Calculated properties

Formula & Case & Functional & Remark & Result \\
\hline
N diffusion along the coincidence interface of Cu(111) with Ru(0001) & matched at 13:12 surface cells, rotated by 16.1°, Ru strained by -2.7% and -2.7% & DFT-r2SCAN & this method missed its lab check; an idealized interface & interstitial nitrogen energy relative to the most stable nitrogen state there 0.00 eV \\
germanium at the coincidence-lattice interface of rhodium (111) with the oxygen-terminated (0001) face of α-quartz SiO$_{2}$ & 1 solute per 0.81 nm², 13:4 surface unit cell match, twist angle 13.9°, SiO$_{2}$ strain -1.5% and -1.5% & DFT-PBEsol & the same calculation in r2SCAN missed its lab check; an idealized interface, with no sites tried inside the SiO2; may depend strongly on the coverage; the fracture surfaces are metastable; the bare oxygen-rich face may have a lower form & solute-induced change in the work of separation per solute atom in the Rice-Wang model, solute on the Rh side after fracture (negative = embrittling) -1.29 eV \\
Br in place of one Si atom in the top plane of the Si/Ti-terminated C54-TiSi2(131) surface & axes a < b < c, Br relaxes off the site & BEEF-vdW on rescaled rev-vdW-DF2 geometries & the same calculation in rev-vdW-DF2 missed its lab check on pure metals & Br_Si defect formation energy with chemical potentials fixed by gas-phase HBr minus ½ H$_{2}$ for Br and the elemental solid for Si -1.68 eV; segregation energy ΔE$_{seg}$ referenced to a like site 4.6 Å beneath the surface (negative values favour this site) -3.83 eV \\
one Nb atom on suspended single-layer 1H-MoTe$_{2}$ with one O substituting for Te on the upper side & as adsorbed, incident from above & r2SCAN+rVV10 & this method missed its lab check & atom height above the monolayer mid-plane 2.50 Å \\
isolated Mn(ads) at step B (triangular microfacet) of Re(0001) & - & r2SCAN+rVV10 & - & nearest-neighbour distance to Re at the foot of the step 2.64 Å; atoms-in-molecules (Bader) charge at the step foot 0.55 e; absolute Hirshfeld spin magnetic moment at the base of the step 4.30 μ_B \\
diamond-cubic germanium & substitutional sulfur (S$_{\mathrm{Ge}}$), charge state +2, free-carrier scattering neglected, defect concentration 1 × 10²⁰ cm⁻³ & r2SCAN + T-matrix and Boltzmann transport & this method missed its lab check on dopants that give free carriers & phonon thermal conductivity k$_{ph}$ at 300 K for a Casimir length of 20 nm 7.31 W/(m·K); phonon thermal conductivity k$_{ph}$ at 300 K for a Casimir length of 100 nm 14.8 W/(m·K); phonon thermal conductivity k$_{ph}$ at 300 K for a Casimir length of 1000 nm 26.4 W/(m·K) \\
2H-phase MoTe$_{2}$ (P63/mmc) with 2.08% N-for-Te substitution (dopant concentration 5.4×10²⁰ cm⁻³) & bulk layered host at its undoped r2SCAN+rVV10 lattice constants, regularly spaced neutral dopants, without spin-orbit effects & LAK on r2SCAN+rVV10 geometries & not checked against measurements; its carriers are neither clearly free nor bound & K conduction valley energy referenced to the CBM in the undoped host 0.172 eV; shift on doping of the K conduction valley relative to the conduction band minimum -0.112 eV; energy depth of the K valence valley under the valence band edge, undoped host 0.025 eV \\
(101)-oriented alpha-cristobalite SiO$_{2}$ with 4.9 Q3 Si-OH surface sites per nm² & band of the Si-O stretch of OH bonded to Si (mixed with the motion of the slab's own bonds; bend of OH bonded to Si; 2 modes per cell) at the reacting site before the step O-SiMe3* + ZnEt2 → O-ZnEt* + SiMe3Et (earlier: SiMe3(NMe2) binds at O-H and loses NMe2 as HNMe2), 1.6 nm² surface cell & rev-vdW-DF2 & such values missed their lab check in r2SCAN+rVV10 & harmonic freq. (intensity-weighted avg.) 948 cm-1 \\